BLYP predicts that Au₅Cu₃ (I4mm, tetragonal) (at 8 GPa) has an electronic density of states near the Fermi level (within about 0.2 eV) of 0.263 states/eV per atom. optPBE-vdW predicts that CoCuP (F4̄3m, cubic) (same cell size and shape as CoCuAs) has an electronic density of states near the Fermi level (within about 0.2 eV) of 0.922 states/eV per atom, a mean Fermi velocity ⟨vF⟩ of 3.970 10⁵ m/s, an electron spin polarization in an energy window around EF of -11.26 % and a highest spin moment of any atom of 0.604 μB. DFT (LDA) gives Na₄CuP₂ (R3̄m, rhombohedral) an electronic density of states near the Fermi level (within about 0.2 eV) of 0.491 states/eV per atom. DFT (LDA) predicts that Ir2AgZn5 (I4/mmm) (+1% uniaxial strain along [100]) has an electronic density of states near the Fermi level (within about 0.2 eV) of 0.416 states/eV per atom.